DFT results

We ran BEEF-vdW on rev-vdW-DF2 geometries on an ordered monolayer of the thiol C11H24OS (R-SH → RS* + ½ H2, R = 11-hydroxyundecyl) on bare Ag(111) surface (Γ = 3.97 molecules nm⁻², 2/cell) (remark: this kind of calculation missed its lab check; without the metal adatoms that real thiolates bind; such changes were mostly too negative) and found that its work function difference (coated minus uncoated) is -0.16 eV.
We ran rev-vdW-DF2 on an ordered monolayer of C6H6O (R-OH → RO* + H*, R = phenyl, H* on a surface anion) on bare anatase TiO2(101) (2.58 molecules per nm², 1 per cell) (remark: this kind of calculation missed its lab check; such changes were mostly too negative) and found that its ΔWF upon coating (vacuum-level offset, band bending not included) is -0.98 eV.